Simulation summary

* substitutionally P-doped Σ5 (310)[001] symmetric tilt GB in fcc Cu, uniaxial tensile strain along the GB normal at 0 K with fixed transverse dimensions, one phosphorus atom per 0.20 nm² of GB, bicrystal of 40 sites, 3.6 Å wide at its narrowest, 12 Å between GBs: GGA-PBEsol (remark: not checked against measurements) change in ideal tensile strength relative to the clean grain boundary -26.1 %